Calculated properties

Crystal & Symmetry & Case & Functional & Remark & Result \\
\hline
O2 adsorbed on bare Ni(100) & - & coverage 1.04 per nm², intact & r2SCAN+rVV10 & this method missed its lab check; at best metastable, as a reacted form is lower in r2SCAN+rVV10 & adsorption energy E_ads (negative = exothermic) -1.15 eV \\
gas-phase dissociative electron attachment e⁻ + Ga(SiMe3)Cl2 → GaCl2 + SiMe3⁻ & - & - & CCSD(T)//ωB97X-D3(BJ) & not checked against measurements & thermodynamic threshold energy at 0 K 2.28 eV \\
clean Si(100)-p(2×2) buckled-dimer surface after addition of 8.5 Cl atoms per nm² & - & recoil ejection of Cl from the surface, momentum imparted along the outward normal to the topmost atom, Cl, held to the surface by 1 Cl-Si bond, 1.18 nm² surface cell at 0 K & r2SCAN molecular dynamics & this method missed its lab check on differences between elements' cohesive energies; may be off, as the trajectory didn't conserve energy well; from the kinematics of one elastic head-on hit from behind, so not a sputtering threshold & kinematic minimum of the He ion energy for producing the threshold recoil 11.8 eV; kinematic minimum of the Ne ion energy for producing the threshold recoil 4.66 eV; kinematic minimum of the Ar ion energy for producing the threshold recoil 4.32 eV; kinematic minimum of the Kr ion energy for producing the threshold recoil 5.15 eV; kinematic minimum of the Xe ion energy for producing the threshold recoil 6.43 eV; critical electron-beam energy for recoil ejection 65.4 keV \\
dimolybdenum carbide (Mo2C) & No. 60 & Mg diffusing by the vacancy mechanism, replacing molybdenum, paired with a molybdenum vacancy, with a < c < b & DFT-r2SCAN & - & net Bader charge of the Mg atom in the transition state 1.65 e; m_Mg at the TS 0 μ_B; defect relaxation volume in the saddle-point configuration -1.0 Å^3; nearest magnesium-carbon distance at the transition state 2.16 Å \\
monoclinic gallium oxide & - & Ta_{Ga}, charge +1, spin 1/2, on the Ga site with 6 O at a mean 2.00 Å, about Cs symmetry, nucleus: O with 4 Ga at 1.87 to 2.09 Å, 3.66 Å from the atom with the most spin, mean of 2 alike & DFT-HSE06 & sensitive to the k-mesh & p contribution to the site's PAW-sphere spin magnetisation 0.003 electrons \\
zincblende indium phosphide & - & In_{P}, total magnetic moment 1 μB for q = -1 and 0 μB for q = -2 & DFT-HSE06 & such barriers missed their lab check, and real ones can be far lower & classical activation energy for electron capture at charge -1, from the CC diagram 0.04 eV; Marcus activation energy for electron capture by the defect in charge state -1 0.04 eV; non-radiative hole-capture barrier by Marcus theory, starting from charge state -2 1.11 eV \\
gas-phase dissociative electron attachment e⁻ + Mg(SiMe3)Cl → MgCl + SiMe3⁻ & - & - & B2GP-PLYP-D3(BJ)//ωB97X-D3(BJ) & not checked against measurements & thermodynamic threshold energy at 0 K 1.60 eV \\
monoclinic zirconia & No. 14 & (N_{O}–Ta_{Zr}) defect complex, charge -1, spin 1/2, on the O site with 4 Zr at a mean 2.21 Å, about C1 symmetry, nucleus: Zr with 6 O at 2.08 to 2.29 Å and 1 N at 2.12 Å, 3.93 Å from the atom with the most spin & DD-PBE0 on HSE06 geometries & - & ∫(ρ↑ − ρ↓) dV over the atom's Voronoi cell 0.027 electrons \\